Computed values

Formula, Symmetry, Case, Theory, Remark, Result
the reaction WBr* + H* → W* + HBr* on W(110), -, -, harmonic transition-state theory on rev-vdW-DF2, this method missed its lab check on barriers; a lower minimum lies just before the saddle, "log10 of the forward rate constant in s⁻¹ (200 °C, per site at unit coverages) -13.5; log10 of the forward rate constant in s⁻¹ (300 °C, per site at unit coverages) -8.7; log10 of the forward rate constant in s⁻¹ (400 °C, per site at unit coverages) -5.4"
interstitial H in amorphous InGaZnO4 of low density (5.53 g/cm³), -, mean over 5 sites with 2 Zn around the site, HSE06, a learned potential made the glass; probably too shallow; leaves out levels buried in the valence band, filled Kohn-Sham level of H relative to the conduction band minimum (charge -1) -1.97 eV
LaF3(0001) slab, -, "ligand transfer F* + AlCl(CH3)2 → Cl* + AlF(CH3)2, which hands Cl to a top La atom (originally bonded to 9 F), 1.33 nm² cell", rev-vdW-DF2//r2SCAN+rVV10, r2SCAN+rVV10 missed its lab check on barriers; a higher saddle may lie on the way; a lower path may exist; the saddle may be that of another motion, "activation barrier (from the adsorbed state) 0.47 eV; transition-state energy (relative to the separated reactants) -1.15 eV; reverse barrier (from the adsorbed products) 1.00 eV; overall barrier (largest rise from any state to a later one, desorption included) 1.81 eV"
hexagonal MoSi2, -, interstitial F atom (F_i), HSE06, an unsure finite-size correction; a lower state may be missing; this method missed its lab check, transition level above valence band (+1/-1) 0.17 eV; transition level below conduction band (+1/-1) 0.37 eV
gas-phase dissociative ionization e⁻ + Ag(dmae) → Ag + dmae⁺ (rearranged) + 2 e⁻, -, dmae: 2-dimethylaminoethoxo, ωB97M-V//ωB97X-D3(BJ), not checked against measurements, thermochemical threshold energy at 0 K 7.12 eV
amorphous phase of In-Ga-Zn-O with 5:1:6 cation stoichiometry, -, "Zn atom (bonded to 4 O; 3.23 Å from the defect) at an O vacancy (charge 0; the missing O was bonded to 2 In and 1 Ga; nearest metals Ga at 1.5 Å, In at 1.8 Å, Zn at 3.2 Å, In at 3.3 Å and Zn at 3.4 Å)", r2SCAN, not checked against measurements; a learned potential made the glass; includes a lasting rearrangement of the glass; with the core hole its sign may differ, initial-state Zn 1s binding-energy shift (relative to its element's mean in the defect-free film) -0.07 eV; initial-state Zn 1s binding-energy shift (relative to the same atom without the defect) -0.29 eV
monoclinic ZrO2, P21/c, "vacancy of O next to a vacancy of Zr, charge -3, spin 1/2, on the O site with 3 Zr at a mean 2.09 Å, about C1 symmetry, nucleus: O with 4 Zr at 2.16 to 2.28 Å, 2.25 Å from the atom with the most spin", DD-PBE0 on HSE06 geometries, -, isotropic ¹⁷O hyperfine coupling a -8.23 MHz; axial ¹⁷O hyperfine coupling b (A∥ = a + 2b) -1.69 MHz; net spin on the atom (in its Voronoi cell) 0.013 electrons
first transition state in the aqueous cleavage of the Si-O bond of Si(CH(CH3)2)(OH)2-OSiH3 (a cluster model of a low-k film or a silane's monolayer) by HF with H3O⁺, -, "3 further explicit waters, etchant at 1 mol/L, its parts already together, associative path; at this point: Si-F forms and 2 H transfers", B3LYP-D4/C-PCM, -, Si-O distance (bond to the leaving group) 1.625 Å; magnitude of the imaginary frequency 290 cm-1; Si-F distance (forming bond) 2.214 Å; angle between the forming bond and the bond to the leaving group 83 degrees